crystal & method & surface energy [J/m²] \\
\hline
NiAs-type CoAs(10-12) surface & r²SCAN & 1.2 \\